Within MACE-MPA-0 (machine-learned potential), monoclinic VNb$_2$TaO$_8$ [P2/m] (biaxial ε$_∥$ = -1%, (100) plane) is found to have a volume of 12.1 Å³/atom.
Within MS2, monoclinic Ga$_2$AlP$_3$ [Cm] (remark: doubtful: it includes the strain energy of another functional's geometry) is found to have an energy relative to the Imm2 order of -0.246 meV/atom.
Within WC, hexagonal HfSiC$_2$ [P6$_3$mc] is found to have a formation energy of -0.10 eV/atom.
monoclinic Cd$_3$S$_2$Se [Cm] was studied in r2SCAN, where its volume equals 26.6 Å³/atom.